First-principles data

| crystal | space group | theory | dNN(Al–F) [Å] | dNN(K–F) [Å] | dNN(Rb–F) [Å] |
|---|---|---|---|---|---|
| Rb2KAl3F12 | R-3m | r2SCAN | 1.75 | 2.60 | 2.77 |